Calculated properties

Calculations on W on Hf's site next to a vacancy of O in monoclinic HfO2 (P21/c) (charge +1, spin 1/2, on the O site with 4 Hf at a mean 2.20 Å, about C1 symmetry, nucleus: W with 6 O at 1.94 to 2.21 Å, part of the defect and with the most spin) with PBEsol on HSE06 geometries yield a Voronoi atomic spin population ρ of 0.721 electrons.
Calculations on a Si atom (in H8NSi3; bonded to 3 H and N; one of 2 alike) of reacted trisilylamine (split into FH8NSi3 (with F from the slab, with no bond to the surface) and H (on Si)) on Si(100)-(2×1) with two F atoms per dimer, one at each end (surface coverage 0.85 nm⁻²) with PBEsol ΔSCF on r²SCAN+rVV10 geometries (remark: its lab check passed, but had no case like this; other products may be lower) yield an EB(Si 2p3/2) (adsorbate-free surface E_vac = 0, calibrated to one experimental line) of 106.75 eV and a Si 2p3/2 core-level shift with respect to the substrate line of 1.11 eV.
With r2SCAN meta-GGA, we obtain for tin-doped anatase TiO2 (I41/amd), 6.25% Ti-site substitution, 1.8×10²¹ cm⁻³ (periodic neutral impurities, r2SCAN lattice of the undoped host, spin-orbit coupling neglected) (remark: not checked against measurements) a VBM shift upon doping, with host-core alignment of -0.021 eV, a Bloch character retained by the valence band edge of 99 %, a proportion of the VBM wavefunction residing on Sn of 0.1 %, a doping-induced conduction band edge shift (aligned at the host cores) of 0.058 eV, a Bloch character retained by the conduction band edge of 84 % and a CBM weight on Sn of 0.1 %.
Calculations on the aqueous cleavage of the Si-N bond of SiCl(OH)2-NHSiH3 (a cluster model of nitride with leftover Cl) by OH⁻ with N(CH3)4⁺ (1 M pre-complexed etchant, +3 explicit H2O, associative route) with PBE0-D3(BJ)/SMD//B3LYP-D4 (remark: this method missed its lab check; the change with temperature is unreliable; ωB97M-V's Si-N barriers are far below those from measured etch rates) yield a common logarithm of the transition-state theory (TST) rate per bond per second with 1 molar pre-associated etchant at 80 °C of 2.2.
With r2SCAN meta-GGA, we obtain for heavily doped GaP (F-43m) with 3.12% substitution of P by Se ([Se] = 7.7×10²⁰ cm⁻³) (periodic neutral impurities, r2SCAN lattice of the undoped host, spin-orbit coupling neglected) (remark: the same calculation in HSE06 missed its lab check) a computed host band gap change from the same number of free electrons alone (jellium countercharge, no dopant atoms) of -0.009 eV.
Calculations on the V_{P}–Si_{In} pair in zinc blende InP (F-43m) (charge +1, Cs symmetry, local vibrational mode: the highest of 5) with PBEsol at r²SCAN's lattice yield a harmonic wavenumber for a supercell of 64 lattice sites with single-k-point sampling of 414 cm^-1.
With r2SCAN meta-GGA, we obtain for an O atom (bonded to 4 Zn; 3.78 Å from the defect) at an O vacancy with one H 4.1 Å away (charge -1; as H on metal; the missing O was bonded to 1 In and 3 Zn; the metals nearest to the vacant site are In at 1.4 Å, Zn at 1.8 Å, Zn at 2.1 Å, Zn at 2.7 Å and Zn at 3.3 Å) in amorphous In-Zn oxide (In:Zn = 1:3) (remark: such values missed their lab check; a learned potential made the glass; it may ionize in a larger cell; metals trap two of the electrons, and in HSE06 such forms are almost never as stable as charge +1) a ¹⁷O C_Q of 3.33 MHz and a quadrupolar asymmetry of 0.46.
Calculations on interstitial oxygen near the interfaces of a HfO2/SiO2 bilayer dielectric on Si(110) (7.1 Å into the Si from interface 1, the upper (110) face of Si against SiO2, bonded to 2 Si at charge 0, Fermi level at the VBM of Si, against O2 molecules) with r2SCAN meta-GGA (remark: one site in one model; not checked against measurements) yield a formation energy, charge state 0 of -2.88 eV.
Calculations on the reaction Ru(acac)2(CO)2* → Ru(CH3C(O)CC(CH3)O)(acac)(CO)2* + H* on Al-terminated RuAl(100) precovered with 1.9 CH3CH(CH2)CH3 per nm² (1.61 nm² cell, acac: acetylacetonate) with rev-vdW-DF2 (remark: this method missed its lab check on clean surfaces' barriers; any barrier to entering the layer is left out) yield an ETS − E(gas-phase reactant) of -3.34 eV.
With RPBE, we obtain for a single Ag adatom at a close-packed step of Pt(100) (remark: the same calculation in r2SCAN+rVV10 missed its lab check on metal adatoms) an Ead at the lower side of the step edge (isolated-atom reference, negative = stable) of -2.491 eV.
Calculations on the reaction Mo(CH2CHCH2)Cp(CO)2* → Mo(CH2CCH2)Cp(CO)2* + H* on Mo(321) precovered with 1.8 (Cp) per nm² (1.67 nm² cell) with RPBE//rev-vdW-DF2 (remark: the clean surface was searched harder than the layer; it binds differently on the clean surface) yield a transition-state energy relative to that on the clean surface, both referenced to the gas phase of 2.16 eV.
With r²SCAN+rVV10, we obtain for (Y, V):ZrO2, antipolar orthorhombic Pbca, Y/(all cations) = 9.38%, V/(all cations) = 9.38% (no applied stress, one SQS realization with cell contents Zr26Y3V3O64) an O effective coordination number of 3.2 and an average first-shell bond length of O of 2.112 Å.
Calculations on the reaction Ru(Me-amd)2(CO)2* → Ru(Me-amd)(CO)2* + Me-amd* on Ru(0001) precovered with 1.9 Me-amd per nm² (1.59 nm² cell, Me-amd: N,N'-dimethylacetamidinate) with harmonic transition-state theory on RPBE//rev-vdW-DF2 (remark: may be too fast, as any rise to the separated fragments isn't counted; the reactant is unbound in this method, so this means little) yield a log10 of the forward rate constant in s⁻¹ at 200 °C of 8.7, a log10 of the forward rate constant in s⁻¹ at 300 °C of 9.7 and a log10 of the forward rate constant in s⁻¹ at 400 °C of 10.4.
With rev-vdW-DF2, we obtain for the decomposition of Si3H8* to SiH3SiH2SiH2* + H* over silicon-terminated tetragonal MoSi2(112) with preadsorbed iodine (5.6 atoms/nm²) (periodic surface cell of 1.24 square nanometres) (remark: this method missed its lab check on clean surfaces' barriers; the surface itself rearranges; the barrier may be far too high, as the path may not begin at the reactant's lowest pose; the layer rearranges into a higher form than its reference, and a lower one may exist; the search may have missed a lower arrangement of the layer) a forward barrier Ea,fwd, referenced to the adsorbed reactant of 1.16 eV.
With optB88-vdW//rev-vdW-DF2, we obtain for the reaction Co(iPr-amd)2(g) + 12 H2O2(g) → Co(s) + 12 CO2(g) + 4 HCN(g) + 27 H2(g) (iPr-amd: N,N'-diisopropylacetamidinate) (remark: this method missed its lab check, putting depositions too far uphill) an electronic reaction energy ΔEr of -20.78 eV, a Gibbs free energy of reaction at 200 °C and 1 bar partial pressure of each gas of -44.41 eV, a Gibbs free energy of reaction at 300 °C and 1 bar partial pressure of each gas of -48.15 eV and a Gibbs free energy of reaction at 400 °C and 1 bar partial pressure of each gas of -51.93 eV.
Calculations on an O atom (neighbours Ga at 1.83 Å (which has 4 O), In at 2.06 Å (5 O), In at 2.26 Å (5 O); 3.36 Å from the defect) at an O vacancy with one H 3.7 Å away (charge -1; as H on metal; the missing O was bonded to 1 In and 2 Ga; the metals nearest to the vacant site are In at 1.5 Å, In at 2.0 Å, In at 2.4 Å, In at 3.3 Å and Ga at 3.3 Å) in indium gallium oxide (amorphous, 1 In per 1 Ga) with LAK ΔSCF on r²SCAN geometries (remark: not checked against measurements; a learned potential made the glass; it may ionize in a larger cell; metals trap two of the electrons, and in HSE06 such forms are almost never as stable as charge +1; without the cell's charged background, about 0.2 eV higher per unit of positive charge) yield an oxygen 1s core-level binding energy minus its mean value in the film without defects of -0.37 eV.
Calculations on the band of the symmetric Si-C stretch of CH3 bonded to Si (mixed with the symmetric Si-O stretch of O bonded to two Si; one mode per cell) at the reacting site before the step O-SiMe3* + SiH2Cl2 → O-SiH2Cl* + SiMe3Cl (earlier: SiMe3(NMe2) binds at O-H and loses NMe2 as HNMe2) on hydroxylated (101) face of α-cristobalite SiO2 with 4.9 OH nm⁻² present as single silanols (slab model with a cell area of 1.6 nm²) with rev-vdW-DF2 (remark: such values missed their lab check in r2SCAN+rVV10; less sure, as it couples to atoms that were held) yield a harmonic frequency of 579 cm^-1.
Calculations on the gas-phase dissociation Sc(OH)(OEt)2 → Sc(OEt)2 + OH with B2GP-PLYP-D3(BJ)//ωB97X-D3(BJ) (remark: not checked against measurements) yield a 0 K bond dissociation energy of 5.41 eV.
With optB86b-vdW on r²SCAN geometries, we obtain for the point defect Sc_{Cu} in CuAl2 intermetallic (I4/mcm) (rich limits from the elemental reference phases or the onset of spontaneous vacancy formation, neglecting secondary compound phases) (remark: not checked against measurements) a solution energy of Sc under Cu-rich conditions, relative to bulk Sc of 1.30 eV and a solution energy of Sc under Al-rich conditions, relative to bulk Sc of 0.82 eV.
Calculations on the point defect Cr_{In} in InAlP2 (indium aluminum phosphide) (P-4m2) with DD-RSH-CAM (remark: this method missed its lab check on levels) yield a zero-phonon energy for electron capture at a centre of charge 0 of 1.58 eV, a relaxation energy for electron capture in charge state 0 of 0.24 eV, an average phonon energy ⟨ħω⟩ for electron trapping at a defect of charge 0 of 39 meV, a Huang–Rhys factor (lower bound) for electron capture in the 0 charge state of 6.1, a classical barrier for electron capture by multiphonon emission at a center of charge 0 of 1.90 eV and a peak emission energy Eem for electron capture at charge 0 (if radiative) of 1.34 eV.
Calculations on the point defect O_{i} in B4 ZnO (net spin moment: 1 μB for charge +1, 0 μB for charge 0) with HISS + one-dimensional multiphonon theory with HSE06 coupling (remark: other routes probably dominate; such values missed their lab check badly, and real capture can be far faster) yield an electron capture cross section by direct multiphonon emission at 300 K for the defect in charge state +1 of 5.1e-19 cm².
With r2SCAN meta-GGA, we obtain for the recoil ejection of TiF from the surface of clean TiN(100) surface after addition of 1.4 F/nm² (entire TiF fragment knocked perpendicularly away from the surface, initially held by 5 Ti–N bonds with its Ti atom 1.83 Å lower than the highest atom, lateral cell area 0.71 nm², 0 K) a mean length of its Ti-N bonds to the surface before the kick of 2.17 Å, a r(Ti–F) within the group, before the kick of 1.83 Å, a group Bader charge q_Bader before recoil of 1.30 e, an initial Bader charge of the Ti recoil atom of 1.99 e and a pre-recoil average Bader net charge of the nitrogen atoms bonded to it of -1.71 e.
Calculations on Cl_i in a-In-Ga-Zn-O (In:Ga:Zn = 2:1:1) (averaged over sites) with HISS + transition-state theory with r²SCAN prefactors (remark: a learned potential made the glass; not checked against measurements; a lower hop is often missed; one hop doesn't show how mobile it is) yield a log10 of the lowest-barrier Cl jump rate, s⁻¹, charge state -1, T = 100 °C of -10.0, a log10 of the lowest-barrier Cl jump rate, s⁻¹, charge state -1, T = 250 °C of -3.3 and a log10 of the lowest-barrier Cl jump rate, s⁻¹, charge state -1, T = 400 °C of 0.4.
With RPBE, we obtain for N diffusion along the coincidence interface of Rh(111) with bcc Ta(110) (surface cell ratio 6:5, misorientation 19.5°, Ta strain ε1 = -0.4%, ε2 = -2.4%) (remark: the same calculation in r2SCAN missed its lab check; an idealized interface; the defect probably lies lower away from the interface; a lower state lies just beyond the searched zone) an interstitial nitrogen energy relative to the most stable nitrogen state there of 0.00 eV.
With RPBE on r²SCAN geometries, we obtain for the recoil ejection of Br from the surface of initially bare Al(110), then modified (added Br: 4.4 per nm²) (kick along the outward normal to the Br atom, which has 1 Br-Al bond to the surface and is outermost, 0.90 nm² cell at 0 K) (remark: the same calculation in r2SCAN missed its lab check on differences between elements' cohesive energies) a ΔE for removal of neutral Br to infinity (all atoms frozen) of 2.88 eV.
With harmonic transition-state theory on RPBE//rev-vdW-DF2, we obtain for the reaction SiHF2* → SiF2* + H* on Rh(100) (remark: no saddle was found on the path) a log10 of the forward rate constant in s⁻¹ at 200 °C of 13.0, a log10 of the forward rate constant in s⁻¹ at 300 °C of 13.0, a log10 of the forward rate constant in s⁻¹ at 400 °C of 13.1 and a 300 °C reverse rate constant per site at unit coverages, log10(k/s⁻¹) of 4.3.
Calculations on Be on Ga's site in beta-Ga2O3 (C2/m) (charge +1, spin 1, on the Ga site with 4 O at a mean 1.84 Å, about C1 symmetry, nucleus: O with 3 Ga at 1.87 to 1.99 Å, 4.65 Å from the atom with the most spin) with r²SCAN on HSE06 geometries (remark: a lower, rearranged state exists; in a test radical the isotropic part was over 25% off the all-electron value) yield an isotropic ¹⁷O HFCC of -26.6 MHz and an electron–nuclear dipolar coupling constant T for ¹⁷O (A∥ = A_iso + 2T) of -19.7 MHz.
With r²SCAN with semicore states, we obtain for an O atom (bonded to 1 In and 2 Ga at 1.84 to 2.11 Å) in amorphous In-Ga-Zn oxide (In:Ga:Zn = 1:4:1) (defect-free, quenched sample 4) (remark: such values missed their lab check; a learned potential made the glass) a ¹⁷O C_Q of 6.22 MHz.
With RPBE//r²SCAN+rVV10, we obtain for the ligand transfer F* + SiFCl3 → Cl* + SiF2Cl2, which hands Cl to a top La atom (originally bonded to 9 F) on (0001)-oriented LaF3 surface (in-plane supercell area: 1.33 nm2) (remark: not checked against measurements) a ΔE of the deepest bound state found vs. the separated reactants of 0.09 eV.
Calculations on the point defect Ce_{B} in Al7BN8 (Cm) (ordered alloy) with r²SCAN with HSE06 band edges (remark: not converged with the cell's size; less sure for a partly filled d or f shell; a charge may not be stable; the carriers may be the host's own; the host's gap may be too narrow; not checked against measurements) yield a transition level ε(2−/0) measured from the VBM of 4.88 eV and a transition level ε(2−/0) measured down from the CBM of 0.21 eV.
Calculations on Ru on La's site in rhombohedral LaAlO3 (R-3c) (in the growth that favours it most, with chemical potentials relative to the elements of 0 eV for Ru and -7.09 eV for La) with r²SCAN with HSE06 band edges (remark: not checked against measurements) yield an E_form at the VBM (q = +3) of -1.07 eV, an E_form at the VBM (q = +2) of 0.14 eV, an E_form at the VBM (q = +1) of 1.08 eV, an E_form at the VBM (q = 0) of 3.03 eV, an E_form at the VBM (q = -1) of 5.78 eV and an E_form at the VBM (q = -2) of 9.47 eV.
Calculations on interstitial Mo in amorphous CaMgSi2O6 (EF halfway between the valence and conduction band edges) with r2SCAN meta-GGA (remark: not checked against measurements; a learned potential made the glass; a higher charge may be more stable) yield a charge state with the lowest formation energy of 3 e.